In-Ga-O in the amorphous phase (In:Ga at. ratio 1:2), O atom (neighbours Ga at 1.94 Å (which has 5 O), In at 2.10 Å (6 O), Ga at 2.13 Å (6 O), In at 2.14 Å (5 O)), defect-free, quenched sample 1, rearranged to a lower-energy structure, broadened by 1 eV, energy axis aligned to the experimental ZnO peak
functional: r²SCAN with a full core hole
remark: not checked against measurements; a learned potential made the glass
peak cross-section of the O K-edge absorption (1st of 2 peaks): 0.68 Mb
peak cross-section of the O K-edge absorption (2nd of 2 peaks): 1.22 Mb

amorphous phase of In-Ga-Zn-O with 2:2:1 cation stoichiometry, O atom (neighbours Ga at 1.97 Å (which has 5 O), In at 2.17 Å (5 O), In at 2.32 Å (5 O), In at 2.33 Å (5 O)), non-defective cell, melt-quench realization 6, spectrum broadened by 1 eV, photon energies calibrated using the experimental ZnO peak
functional: r²SCAN with half a core hole
remark: not checked against measurements; a learned potential made the glass
peak cross-section of the O K-edge absorption (1st of 3 peaks): 1.19 Mb
peak cross-section of the O K-edge absorption (2nd of 3 peaks): 0.84 Mb
peak cross-section of the O K-edge absorption (3rd of 3 peaks): 1.00 Mb

amorphous phase of In-Ga-Zn-O with 1:2:1 cation stoichiometry, O atom (neighbours In at 2.10 Å (which has 5 O), In at 2.14 Å (6 O), In at 2.19 Å (6 O), In at 2.23 Å (6 O)), non-defective cell, melt-quench realization 5, spectrum broadened by 1 eV, photon energies calibrated using the experimental ZnO peak
functional: r²SCAN with half a core hole
remark: not checked against measurements; a learned potential made the glass
peak cross-section of the O K-edge absorption (1st of 3 peaks): 1.48 Mb
peak cross-section of the O K-edge absorption (2nd of 3 peaks): 0.71 Mb
peak cross-section of the O K-edge absorption (3rd of 3 peaks): 0.97 Mb

In-Zn-O in the amorphous phase (In:Zn at. ratio 5:1), O atom (neighbours In at 2.11 Å (which has 5 O), In at 2.14 Å (5 O), In at 2.20 Å (5 O); 3.22 Å from the defect) at an O vacancy (charge +2; the missing O was bonded to 3 In; nearest metals In at 2.3 Å, In at 2.5 Å, In at 3.0 Å, In at 3.6 Å and In at 3.7 Å), 1 eV broadening applied, energy calibrant: measured ZnO peak
functional: r²SCAN with half a core hole
remark: not checked against measurements; a learned potential made the glass; includes a lasting rearrangement of the glass
peak cross-section of the O K-edge absorption (1st of 5 peaks): 0.79 Mb
peak cross-section of the O K-edge absorption (2nd of 5 peaks): 0.90 Mb
peak cross-section of the O K-edge absorption (3rd of 5 peaks): 0.85 Mb
peak cross-section of the O K-edge absorption (4th of 5 peaks): 0.88 Mb
peak cross-section of the O K-edge absorption (5th of 5 peaks): 0.83 Mb

amorphous form of In₂O₃, O atom (neighbours In at 2.15 Å (which has 5 O), In at 2.16 Å (6 O), In at 2.18 Å (6 O), In at 2.42 Å (5 O); 2.75 Å from the defect) at an O vacancy (charge 0; the missing O was bonded to 4 In; nearest metals In at 1.8 Å, In at 1.9 Å, In at 2.2 Å, In at 2.9 Å and In at 3.5 Å), 1 eV broadening applied, energy calibrant: measured ZnO peak
functional: r²SCAN with half a core hole
remark: not checked against measurements; a learned potential made the glass; it may ionize in a larger cell
peak cross-section of the O K-edge absorption (1st of 2 peaks): 1.09 Mb
peak cross-section of the O K-edge absorption (2nd of 2 peaks): 1.02 Mb

amorphous phase of In-Ga-Zn-O with 2:1:1 cation stoichiometry, O atom (of a hydroxyl; neighbours Ga at 1.98 Å (which has 5 O), In at 2.32 Å (5 O), In at 2.34 Å (5 O); H at 0.986 Å; 0.99 Å from the defect) at interstitial H (charge +1; as a hydroxyl; nearest metals Ga at 2.4 Å, In at 2.7 Å, In at 2.8 Å, Ga at 2.9 Å and Zn at 3.0 Å), 1 eV broadening applied, energy calibrant: measured ZnO peak
functional: LAK with a full core hole on r²SCAN geometries
remark: not checked against measurements; a learned potential made the glass
peak cross-section of the O K-edge absorption (1st of 3 peaks): 1.27 Mb
peak cross-section of the O K-edge absorption (2nd of 3 peaks): 1.43 Mb
peak cross-section of the O K-edge absorption (3rd of 3 peaks): 0.34 Mb

amorphous phase of In-Ga-Zn-O with 1:4:1 cation stoichiometry, O atom (neighbours Ga at 1.97 Å (which has 6 O), In at 2.12 Å (6 O), Ga at 2.16 Å (5 O), In at 2.16 Å (6 O)), non-defective cell, melt-quench realization 3, spectrum broadened by 1 eV, photon energies calibrated using the experimental ZnO peak
functional: r²SCAN with half a core hole
remark: not checked against measurements; a learned potential made the glass
peak cross-section of the O K-edge absorption (1st of 3 peaks): 1.14 Mb
peak cross-section of the O K-edge absorption (2nd of 3 peaks): 1.02 Mb
peak cross-section of the O K-edge absorption (3rd of 3 peaks): 1.00 Mb

amorphous Ga2O3, O atom (neighbours Ga at 1.84 Å (which has 4 O), Ga at 1.87 Å (4 O), Ga at 1.94 Å (4 O)), defect-free, quenched sample 7, 1 eV broadening, energy scale calibrated to ZnO's measured peak
functional: r²SCAN with a full core hole
remark: not checked against measurements; a learned potential made the glass
peak cross-section of the O K-edge absorption (1st of 2 peaks): 1.50 Mb
peak cross-section of the O K-edge absorption (2nd of 2 peaks): 0.43 Mb

amorphous phase of In-Ga-Zn-O with 5:1:6 cation stoichiometry, O atom (neighbours Zn at 2.01 Å (which has 5 O), In at 2.13 Å (5 O), In at 2.15 Å (6 O), In at 2.55 Å (5 O)), non-defective cell, melt-quench realization 6, spectrum broadened by 1 eV, photon energies calibrated using the experimental ZnO peak
functional: r²SCAN with a full core hole
remark: not checked against measurements; a learned potential made the glass
peak cross-section of the O K-edge absorption (1st of 3 peaks): 1.26 Mb
peak cross-section of the O K-edge absorption (2nd of 3 peaks): 0.85 Mb
peak cross-section of the O K-edge absorption (3rd of 3 peaks): 0.64 Mb

amorphous phase of In-Ga-Zn-O with 2:1:3 cation stoichiometry, O atom (neighbours Zn at 2.00 Å (which has 4 O), In at 2.05 Å (5 O), In at 2.13 Å (6 O), Zn at 2.18 Å (5 O)), non-defective cell, melt-quench realization 6, spectrum broadened by 1 eV, photon energies calibrated using the experimental ZnO peak
functional: r²SCAN with half a core hole
remark: not checked against measurements; a learned potential made the glass
peak cross-section of the O K-edge absorption (1st of 2 peaks): 1.00 Mb
peak cross-section of the O K-edge absorption (2nd of 2 peaks): 1.36 Mb

Ga-Zn-O in the amorphous phase (Ga:Zn at. ratio 1:1), O atom (neighbours Ga at 1.83 Å (which has 4 O), Ga at 1.90 Å (4 O), Zn at 1.98 Å (4 O); 3.75 Å from the defect) at an O vacancy (charge 0; the missing O was bonded to 2 Ga and 2 Zn; nearest metals Ga at 1.2 Å, Ga at 1.6 Å, Zn at 2.4 Å, Zn at 2.4 Å and Zn at 3.4 Å), 1 eV broadening applied, energy calibrant: measured ZnO peak
functional: r²SCAN with a full core hole
remark: not checked against measurements; a learned potential made the glass
peak cross-section of the O K-edge absorption (1st of 3 peaks): 0.97 Mb
peak cross-section of the O K-edge absorption (2nd of 3 peaks): 1.08 Mb
peak cross-section of the O K-edge absorption (3rd of 3 peaks): 0.42 Mb

Ga-Zn-O in the amorphous phase (Ga:Zn at. ratio 1:2), O atom (neighbours Ga at 1.83 Å (which has 4 O), Zn at 1.84 Å (4 O), Zn at 1.94 Å (5 O)), non-defective cell, melt-quench realization 3, spectrum broadened by 1 eV, photon energies calibrated using the experimental ZnO peak
functional: r²SCAN with half a core hole
remark: not checked against measurements; a learned potential made the glass
peak cross-section of the O K-edge absorption (1st of 2 peaks): 1.21 Mb
peak cross-section of the O K-edge absorption (2nd of 2 peaks): 0.72 Mb

amorphous In-Ga-Zn oxide (In:Ga:Zn = 3:2:1), O atom (neighbours Ga at 2.01 Å (which has 5 O), In at 2.12 Å (5 O), In at 2.12 Å (5 O), Zn at 2.15 Å (5 O)), defect-free, quenched sample 1, 1 eV broadening, energy scale calibrated to ZnO's measured peak
functional: LAK with a full core hole on r²SCAN geometries
remark: not checked against measurements; a learned potential made the glass
peak cross-section of the O K-edge absorption (1st of 3 peaks): 1.08 Mb
peak cross-section of the O K-edge absorption (2nd of 3 peaks): 0.72 Mb
peak cross-section of the O K-edge absorption (3rd of 3 peaks): 0.66 Mb

Ga-Zn-O in the amorphous phase (Ga:Zn at. ratio 2:1), O atom (neighbours Ga at 1.83 Å (which has 4 O), Ga at 1.84 Å (5 O), Zn at 2.02 Å (4 O)), non-defective cell, melt-quench realization 4, spectrum broadened by 1 eV, photon energies calibrated using the experimental ZnO peak
functional: r²SCAN with half a core hole
remark: not checked against measurements; a learned potential made the glass
peak cross-section of the O K-edge absorption (1st of 2 peaks): 1.32 Mb
peak cross-section of the O K-edge absorption (2nd of 2 peaks): 0.43 Mb

In-Ga-O in the amorphous phase (In:Ga at. ratio 1:5), O atom (neighbours Ga at 1.82 Å (which has 4 O), Ga at 1.90 Å (4 O), In at 2.14 Å (5 O)), non-defective cell, melt-quench realization 8, spectrum broadened by 1 eV, photon energies calibrated using the experimental ZnO peak
functional: r²SCAN with half a core hole
remark: not checked against measurements; a learned potential made the glass
peak cross-section of the O K-edge absorption (1st of 3 peaks): 0.85 Mb
peak cross-section of the O K-edge absorption (2nd of 3 peaks): 1.40 Mb
peak cross-section of the O K-edge absorption (3rd of 3 peaks): 0.44 Mb

Ga-Zn-O in the amorphous phase (Ga:Zn at. ratio 5:1), O atom (neighbours Ga at 1.82 Å (which has 4 O), Zn at 1.91 Å (4 O), Ga at 1.92 Å (5 O)), non-defective cell, melt-quench realization 4, spectrum broadened by 1 eV, photon energies calibrated using the experimental ZnO peak
functional: r²SCAN with a full core hole
remark: not checked against measurements; a learned potential made the glass
peak cross-section of the O K-edge absorption (1st of 5 peaks): 1.05 Mb
peak cross-section of the O K-edge absorption (2nd of 5 peaks): 0.86 Mb
peak cross-section of the O K-edge absorption (3rd of 5 peaks): 0.87 Mb
peak cross-section of the O K-edge absorption (4th of 5 peaks): 0.65 Mb
peak cross-section of the O K-edge absorption (5th of 5 peaks): 0.44 Mb